DFT results

Formula; System; Theory; Remark; Result
EtCOOH adsorbed on diamond(100)-(2×1), with one H on each dimer atom; molecular adsorbate, areal density 0.99 nm⁻²; r2SCAN+rVV10; not checked against measurements; binding energy to the surface (negative if bound) -0.38 eV
clean GaAs(001)-c(4×4)β; neutral Sn atom on Ga's site, 1.28 nm² cell; r2SCAN+rVV10; this method missed its lab check; "segregation energy from the ninth atomic layer to the third atomic layer (negative if favourable) -0.70 eV; segregation energy from the ninth atomic layer to the fifth atomic layer (negative if favourable) -0.32 eV; segregation energy from the ninth atomic layer to the seventh atomic layer (negative if favourable) -0.14 eV"
Cl⁻ formation from gaseous CuCl(CO) by electron-induced ion-pair dissociation, leaving Cu(CO)⁺; -; r2SCAN-D4//ωB97X-D3(BJ); not checked against measurements; reaction threshold energy from thermochemistry at 0 K 8.58 eV
V_OH defect (one H inside an O vacancy) in a-In-Ga-Zn-O with In:Ga:Zn = 2:3:1; charge state 0, H bonded to two Ga atoms (1.62 and 1.98 Å), closest O 2.58 Å away from H; DFT-r2SCAN; a learned potential made the glass; Bader net charge on hydrogen -0.48 e